Simulation summary

Formula & Space group & Method & Remark & Result \\
\hline
PdCl$_3$ (palladium trichloride) & Immm & r2SCAN+rVV10 & - & average volume per atom 21.6 A^3/atom \\
SrIrSi & P4/nmm & r²SCAN & - & average volume per atom 24.7 A^3/atom \\
rock-salt LuS & Fm-3m & PBEsol with the coupling to phonons & - & electronic heat capacity coefficient γ$_{el}$ 3.26 mJ/(mol K²) \\
ZrAl$_4$C$_4$ & P$\bar{3}$m1 & PBEsol, quasi-harmonic to first order & - & mean linear thermal expansivity at room temperature calculated with the PBEsol functional 6.1 ppm/K; mean linear CTE (300–1000 K, PBEsol) 7.8 ppm/K; average Grüneisen parameter at room temperature (PBEsol) 1.32 \\
CoB$_2$N$_2$ & P3m1 & r²SCAN & the magnetic order is undecided & maximum on-site magnetic moment 2.04 μ_B; magnetization 0.62 T; modulus of the electron spin polarization P(E$_F$) 48 %; energy change from FM to the most stable non-FM ordering 0.0 meV per magnetic atom \\
NbSbS2 & R-3m & DFT-LDA & - & average volume per atom 20.0 A^3/atom \\
CaPt$_4$Cd$_4$ & I4/mmm & GGA-PBE & - & calculated density 12.56 g/cm3; E$_{compound}$ − E$_{competing}$ phases 231 meV per atom; cohesive energy 3.30 eV atom⁻¹; density of states at the Fermi energy 0.34 per eV per atom \\
Ca3AsCl3 & Pm-3m & a calculation of masses (PBEsol's bands fitted to HSE06's, without spin-orbit coupling) & - & electron complexity factor (HSE06) 3.7; HSE06 electron DOS mass 1.27 mₑ; HSE06 electron effective mass along the lightest direction 0.53 mₑ; maximum eigenvalue of the electron effective mass tensor at the HSE06 level 0.53 mₑ; minimum vertical separation between the two lowest conduction bands near the CBM (HSE06) 0.00 eV; assured electron complexity factor (HSE06) 3.7 \\